{"compound": "monoclinic ZnHf6N3", "space_group": "P21/m, #11", "system": "(100) facet", "method": "r²SCAN", "vacuum work function [eV]": 3.8}
{"compound": "tetragonal ZrPd2Al5", "space_group": "I4/mmm, #139", "system": "(116) facet", "method": "r²SCAN", "vacuum work function [eV]": 4.3}
{"compound": "hexagonal Nb2PtAl3", "space_group": "P63/mmc, #194", "system": "(21-30) facet", "method": "r²SCAN+rVV10", "vacuum work function [eV]": 4.2}
{"compound": "orthorhombic Sc6Ni2Ge", "space_group": "Immm, #71", "system": "(011) facet, spin polarization neglected", "method": "r²SCAN", "vacuum work function [eV]": 3.5}
{"compound": "tetragonal Y5Bi4Te", "space_group": "I4/m, #87", "system": "(001) facet", "method": "r²SCAN+rVV10", "vacuum work function [eV]": 3.6}
{"compound": "cubic Co2MnGe", "space_group": "Fm-3m, #225", "system": "(331) facet", "method": "r²SCAN", "vacuum work function [eV]": 4.3}
{"compound": "orthorhombic ordered Mg0.5Cd0.5", "space_group": "Pmma, #51", "system": "(001) facet", "method": "r²SCAN", "vacuum work function [eV]": 4.0}
{"compound": "tetragonal NdCo9Si4", "space_group": "I4/mcm, #140", "system": "(001) facet", "method": "r²SCAN", "vacuum work function [eV]": 3.5}